DFT results

## orthorhombic Ni2MoGe3 in Pmc21, #26
GGA-PBEsol results
density of states within about 0.4 eV of the Fermi level: 0.315 states/eV per atom

## tetragonal dimanganese boride in I4/mcm, #140
HISS results
density of states within about 0.4 eV of the Fermi level: 0.556 states/eV per atom

## cubic WCrFeAl in F-43m, #216, Si-for-Al substitution (Si_Al), 1 in every 8 substituted
BEEF-vdW results
density of states within about 0.4 eV of the Fermi level: 0.938 states/eV per atom
spin polarisation near the Fermi level: -44.73 %
net spin moment of the cell: 6.744 μB
largest spin moment on one atom: 0.598 μB

## trigonal Mg3Y3Rh2Zn in P31m, #157, Ti-for-Y substitution (Ti_Y), 1 in every 9 substituted
r²SCAN results
density of states within about 0.4 eV of the Fermi level: 0.658 states/eV per atom

## hexagonal Hf4C2AsTe in P-6m2, #187, P-for-C substitution (P_C), 1 in every 8 substituted
GGA-PBEsol results
density of states within about 0.4 eV of the Fermi level: 0.286 states/eV per atom

## rhombohedral Ta2W3 in R-3m, #166, neutral W monovacancy (V_W) (next to 4 Ta and 4 W), periodic cell with 35 atoms
vdW-DF3-opt1 results
density of states within about 0.4 eV of the Fermi level: 0.582 states/eV per atom

## Ba2CuZn7 in P-4m2, Ga substituting for Zn (site 2 of 5), 7.14% Ga
r²SCAN results
density of states within about 0.4 eV of the Fermi level: 0.521 states/eV per atom

## triclinic Hf5In2 in P-1, #2, Zn-for-In substitution (Zn_In), 1 in every 8 substituted
GGA-PBEsol results
density of states within about 0.4 eV of the Fermi level: 0.952 states/eV per atom

## hexagonal MgAgZn in P-6m2, #187, Li-for-Zn substitution (Li_Zn), 1 in every 12 substituted
r2SCAN+D4 results
density of states within about 0.4 eV of the Fermi level: 0.264 states/eV per atom

## trigonal Au4In3Sn2Sb in P3m1, #156, neutral Sn monovacancy (V_Sn) (4-fold site), periodic cell with 30 atoms
MS-B86bl results
density of states within about 0.4 eV of the Fermi level: 0.378 states/eV per atom

## monoclinic Y4BiAs2Se in P2/m, #10, Ta-for-Y substitution (Ta_Y) (next to 3 As, 2 Bi and 1 Se), 1 in every 16 substituted
rev-vdW-DF2 results
density of states within about 0.4 eV of the Fermi level: 0.317 states/eV per atom

## HfPtPd2 in P4/mmm, neutral Hf vacancy, 32-atom cell
GGA-PBEsol results
density of states within about 0.4 eV of the Fermi level: 0.492 states/eV per atom

## monoclinic SnGe2 in Cm, #8
HSE12 results
remark: doubtful: the average over energy may be far from the value at the Fermi level itself, and can even change the other way
density of states within about 0.4 eV of the Fermi level: 0.028 states/eV per atom

## Ca3Ag3Ga in P-1, Al substituting for Ga, 1 in 4
GGA-PBEsol results
density of states within about 0.4 eV of the Fermi level: 0.585 states/eV per atom

## tetragonal Sr3LaPd4 in P4/mmm, #123
optPBE-vdW results
density of states within about 0.4 eV of the Fermi level: 0.378 states/eV per atom

## antiperovskite Co3PdN, neutral Co-on-Pd antisite defect (Co_Pd), periodic cell with 35 atoms
r²SCAN results
density of states within about 0.4 eV of the Fermi level: 0.597 states/eV per atom
spin polarisation near the Fermi level: -74.67 %
net spin moment of the cell: 40.68 μB
largest spin moment on one atom: 2.008 μB

## CaCd2SbBr3 in P4/mmm
DFT-LDA results
density of states within about 0.4 eV of the Fermi level: 0.247 states/eV per atom

## monoclinic InGa3N2As2 in Pm, #6, neutral native As interstitial (As_i), periodic cell with 32 atoms
HSE results
density of states within about 0.4 eV of the Fermi level: 0.123 states/eV per atom

## GaAl3N3P in Cm
GGA-PBEsol results
density of states within about 0.4 eV of the Fermi level: 0.127 states/eV per atom

## rhombohedral NaRuBi2O6 in R3, #146
r²SCAN results
density of states within about 0.4 eV of the Fermi level: 0.490 states/eV per atom

## Zr2AuAg in I4/mmm, In substituting for Au, 1 in 8
DFT-LDA results
density of states within about 0.4 eV of the Fermi level: 0.964 states/eV per atom

## hexagonal Hf4AuGeN2 in P-6m2, #187
HSE results
density of states within about 0.4 eV of the Fermi level: 0.315 states/eV per atom

## rhombohedral LaRh6Se8 in R-3, #148
HSE12 results
density of states within about 0.4 eV of the Fermi level: 0.290 states/eV per atom

## rhombohedral Hf2Ta5C7 in R-3m, #166
r2SCAN+rVV10 results
density of states within about 0.4 eV of the Fermi level: 0.267 states/eV per atom

## tetragonal Ag3Sn in I4/mmm, #139, neutral Sn monovacancy (V_Sn), periodic cell with 32 atoms
r²SCAN results
density of states within about 0.4 eV of the Fermi level: 0.258 states/eV per atom

## Ti5NbMo4Co2 in I4/mmm
GGA-PBEsol results
density of states within about 0.4 eV of the Fermi level: 0.979 states/eV per atom
spin polarisation near the Fermi level: -0.99 %
shear modulus (Hill average): 51.22 GPa
Young's modulus (Hill average): 141.1 GPa
largest spin moment on one atom: 0.496 μB
energy of mixing from Ti3Mo2Co and Nb3Mo2Co in the P4/mmm structure: -28.82 meV/atom

## Ti2ZnN in P63/mmc
SCAN+rVV10 results
density of states within about 0.4 eV of the Fermi level: 0.491 states/eV per atom

## tetragonal LiPdH in P4/mmm, #123, neutral O in an interstitial position (O_i), periodic cell with 48 atoms
r²SCAN results
density of states within about 0.4 eV of the Fermi level: 0.134 states/eV per atom

## hexagonal LaRh6Si4 in P-6m2, #187
r²SCAN results
density of states within about 0.4 eV of the Fermi level: 0.345 states/eV per atom

## orthorhombic Pt3AgCu2Al2 in Pmmm, #47, neutral Al monovacancy (V_Al), periodic cell with 32 atoms
GGA-PBEsol results
density of states within about 0.4 eV of the Fermi level: 0.243 states/eV per atom

## CaMgAu4In2 in C2/m
GGA-PBEsol results
density of states within about 0.4 eV of the Fermi level: 0.324 states/eV per atom

## tetragonal MnPtPd2 in P4/mmm, #123
GGA-PBEsol results
density of states within about 0.4 eV of the Fermi level: 1.003 states/eV per atom
spin polarisation near the Fermi level: 24.56 %
largest spin moment on one atom: 3.788 μB